Calculated properties

ScSe$_{3}$Y [Cmcm] by r2SCAN → formation energy relative to the convex hull 23 meV/atom, cohesive energy 5.21 eV per atom, crystallographic density D$_{x}$ 5.20 g/cc
Hf2AsP [R3m] by r2SCAN → V/N 18.8 Å3/atom